Simulation summary

crystal	symmetry	functional	mean hole mass [mₑ]
monoclinic digallium trisulfide	-	r²SCAN, without spin-orbit coupling, averaged at 300 K, over all directions	1.47
RbAuSe2O8	C2/m, No. 12	r²SCAN, averaged at 300 K, over all directions	5.43
BeO	Pm-3n	r²SCAN+rVV10, averaged at 300 K	1.08
MgZn4S5	P3m1	r²SCAN, averaged at 300 K, over all directions	1.40
PdCuRbS5	P2_1/m, No. 11	r²SCAN+rVV10, averaged at 300 K	1.26
spinel cadmium indium oxide	Fd-3m, No. 227	r²SCAN+rVV10, averaged at 300 K	5.27
GaScO3	C2/m, No. 12	r²SCAN+rVV10, averaged at 300 K	3.00
orthorhombic zinc germanium dinitride	-	r²SCAN, averaged at 300 K, over all directions	1.34